TaN (P-6m2), Sb migration by the vacancy mechanism, on N's site, paired with a vacancy of N, rich limits set by the pure elements or spontaneous vacancies, ignoring other compounds by optB86b-vdW on r²SCAN geometries (remark: the same calculation in r2SCAN missed its lab check; a structure wasn't relaxed in its final electronic state; diffusion in real samples may be far faster) → activation energy for diffusion including vacancy formation in the tantalum-rich limit 6.33 eV, activation energy for diffusion including vacancy formation in the nitrogen-rich limit 9.00 eV
RuSi (Pm-3m), Sb migration by the vacancy mechanism, starting from Sb on Ru's site and a vacancy of Ru, whose lowest pair has Sb moved to Si's site, rich limits set by the pure elements or spontaneous vacancies, ignoring other compounds by PBEsol on r²SCAN geometries (remark: the same calculation in r2SCAN missed its lab check; may not be converged with the cell's size; an upper bound; diffusion in real samples may be far faster) → activation energy for diffusion including vacancy formation in the ruthenium-rich limit 4.20 eV, activation energy for diffusion including vacancy formation in the silicon-rich limit 3.28 eV
titanium disilicide (Cmcm, no. 63), vanadium diffusing by the vacancy mechanism, replacing titanium, paired with a titanium vacancy, axes a < c < b, rich limits from the pure elements or spontaneous vacancy formation, competing compounds not considered by optB86b-vdW on r²SCAN geometries (remark: the same calculation in r2SCAN missed its lab check; an upper bound; diffusion in real samples may be far faster) → activation energy for diffusion including vacancy formation in the titanium-rich limit 7.38 eV, activation energy for diffusion including vacancy formation in the silicon-rich limit 5.69 eV